Simulation summary

Within r²SCAN+rVV10, the C₂₈H₂₈Br₂Cd₂N₄O₁₀(101) surface [P-1] (terminated by a half-occupied layer of H over H, O, H, a half-occupied layer of H and 2 H) is found to have a specific surface energy of 0.16 J/m^2.
the BiAg₃Ca₄(01-18) surface [R-3m] (terminated by Ag over Ca) was studied in r2SCAN, where its specific surface energy equals 0.60 J/m^2.
A Li atom occupying a Zn lattice site in ZnBa₂N₂ [I4/mmm] was studied in r²SCAN with HSE06 band edges, where its number of unpaired electrons (q = 0) equals 1 and its number of unpaired electrons (q = -1) equals 0.00.
the CdBa₂B₆O₁₂(01-15) surface [R-3] (terminated by O over O and O) was studied in r2SCAN, where its calculated surface gap equals 4.36 eV.
the CuYS₂(100) surface [Pnma] (terminated by S over Y, from the bulk band edges) was studied in r2SCAN, where its electron affinity (EA) equals 3.69 eV.
Within r2SCAN, the IrMoTa₆(001) surface [I4/mmm] (terminated by MoIr over 2 Ta and, on the other side, terminated by 2 Ta over 2 Ta and 2 Ta) is found to have a surface energy γ̄ (mean of top and bottom surfaces) of 3.37 J/m^2 and a directionally averaged mean tensile surface stress f of 1.0 N/m.
Within HSE06, the complex formed by a Nb atom occupying a Sn lattice site and a Sn-site vacancy in rutile SnO₂ [P4₂/mnm] (remark: Nb_Sn–v_Sn(+1) can rearrange into a lower defect; the host may rearrange around Nb_Sn–v_Sn(+1); Nb_Sn–v_Sn can rearrange into a lower defect; another spin is within 0.1 eV) is found to have a total magnetic moment in charge state +1 of 0 Bohr magnetons.
A Li atom occupying a Ca lattice site in Ca₄CN₄ [Pnma] (4c site (0.11, 0.25, 0.17)) was studied in HSE06 (remark: further charges may be stable), where its (3+/−) level relative to the valence band maximum equals 0.64 eV and its (3+/−) level's depth below the conduction band minimum equals 2.14 eV.
the Cr₂SiO₄(010) surface [Fddd] (terminated by CrO₂ over Si) was studied in r²SCAN+U, where its local moment on the chromium atoms nearest the surface equals 2.88 Bohr magnetons.
The (011) surface of Y3Pt2Ga9 [Immm] (ending in half a plane of Ga over Ga and Y) was studied in r2SCAN, where its work function equals 4.01 eV.
Ge vacancy in Al2GeSe [I-42d] (in the growth that favours it most) was studied in r²SCAN with HSE06 band edges (remark: further charges may be stable), where its E_f(q = +2, EF = E_VBM) equals 1.98 eV, its E_f(q = +1, EF = E_VBM) equals 2.43 eV, its E_f(q = 0, EF = E_VBM) equals 2.66 eV, its E_f(q = -1, EF = E_VBM) equals 3.81 eV, its E_f(q = -2, EF = E_VBM) equals 4.88 eV and its E_f(q = -3, EF = E_VBM) equals 7.09 eV.
Paired Pd-on-Si and Si-on-Pd antisites in Pd₂YSi₂ [I4/mmm] (charge: 0) was studied in r2SCAN, where its energy required to interchange two atoms on nearby lattice sites equals 1.77 eV.
A N atom occupying a S lattice site in InBiTeS₂ [P2₁/m] (crystallographic site 2e at (0.95, 0.25, 0.12), synthesis conditions most favoring the defect) was studied in r²SCAN+rVV10 with HSE06 band edges, where its defect formation enthalpy with the Fermi energy at midgap equals 1.99 eV.
Within r²SCAN+rVV10, electron self-trapping in BiF₅ [I4/m] is found to have an energy gain upon self-trapping of 0.43 eV, a level position below the CBM of 1.57 eV, a lattice distortion energy of 1.14 eV and a barrier height for site-to-site hopping of 0.26 eV.
Within r2SCAN, the (10-11) surface of Sc16O15 [R-3m] (ending in half a plane of Sc over half a plane of O, 4 Sc, 4 O, 4 Sc and 4 O) is found to have a work function of 3.23 eV.
Within r2SCAN, the AuCu3-type Pt₃Y(110) surface (terminated by 2 Pt over YPt) is found to have a work function of 4.82 eV.
ScH2Br [R-3m] was studied in r²SCAN+rVV10, where its volume per atom equals 13.1 Å^3/atom.
Within r²SCAN+rVV10 with HSE06 band edges, an interstitial H atom in SnZn₂Se₄ [I-4] is found to have a number of unpaired electrons (q = +1) of 0.00, a number of unpaired electrons (q = 0) of 1 and a number of unpaired electrons (q = -1) of 0.00.
the BaNi₃V₂O₁₀H₂(01-15) surface [R-3m] (terminated by a half-occupied layer of Ni over 2 O and OH, from the bulk band edges) was studied in r²SCAN+U, where its ionization potential equals 5.92 eV.
Within r2SCAN, the (01-12) surface of ScAlCO [R-3m] (ending in Al over O, from the bulk band edges) is found to have an ionization potential of 3.32 eV.
Bi₂ZnZr₆ [P-62m] was studied in r2SCAN, where its D(EF) with spin-orbit interaction equals 0.47 per eV per atom.
A B-site vacancy in Ba₂Sc₂B₄O₁₁ [C2/c] (Wyckoff site 8f, x = 0.05, y = 0.33, z = 0.91, optimal growth conditions for forming this defect) was studied in r²SCAN with HSE06 band edges, where its E_f(q = +2, EF = E_VBM) equals 1.22 eV, its E_f(q = +1, EF = E_VBM) equals 1.77 eV, its E_f(q = 0, EF = E_VBM) equals 3.26 eV, its E_f(q = -1, EF = E_VBM) equals 5.46 eV, its E_f(q = -2, EF = E_VBM) equals 8.41 eV and its E_f(q = -3, EF = E_VBM) equals 10.96 eV.
Within PBE0, the complex formed by a La atom occupying a Hf lattice site and a Nb atom occupying a Hf lattice site in baddeleyite-type HfO₂ (remark: the host may rearrange around La_Hf(+1)) is found to have a pair binding energy (La_{Hf}⁺ + Nb_{Hf}⁺ -> (La_{Hf}–Nb_{Hf})²⁺, positive means attraction) of 0.12 eV.
A H-site vacancy in KF·2H₂O [Pmc2₁] (2b site (0.5, 0.27, 0.71)) was studied in r²SCAN+rVV10 with HSE06 band edges, where its zero-phonon line energy E_ZPL for capture of an electron by the defect with charge 0 equals 3.89 eV, its reorganization energy for electron capture by the q = 0 defect equals 1.71 eV, its ⟨ħω⟩ (e⁻ capture, initial q = 0) equals 103 meV, its classical nonradiative multiphonon (NMP) barrier for electron capture in charge state 0 equals 0.69 eV, its luminescence peak if a centre of charge 0 captures an electron radiatively equals 2.18 eV and its photoluminescence linewidth at 300 K for recombination of a conduction-band electron with the defect in charge state 0 equals 1.01 eV.